{"compound": "hydroxylated m-HfO2(-111) slab with 2.3 singly coordinated and 2.3 bridge-bonded OH groups per nm² of surface", "system": "C atom (bonded to 3 H and C; one of 4 alike) of intact adsorbed SiH2(NEt2)2, adsorbate coverage of 0.57 per nm²", "method": "HSE06 ΔSCF on r2SCAN+rVV10 geometries", "remark": "not checked against measurements", "C 1s binding energy shift vs. C bonded to 3 H and C in gas-phase BDEAS [eV]": -0.71}
{"compound": "O(2×2)/Ru(0001) surface with hcp-site O at 1/4 ML coverage", "system": "C atom (bonded to 3 H and C; one of 6 alike) of intact adsorbed SiH2(NHtBu)2, adsorbate coverage of 0.57 per nm²", "method": "PBEsol ΔSCF on r2SCAN+rVV10 geometries", "remark": "not checked against measurements; at best metastable, as a reacted form is lower", "core-level C 1s binding-energy shift (relative to C bonded to 3 H and C in gaseous SiH2(NHtBu)2, after adding the adsorbate-free surface's work function) [eV]": -0.60}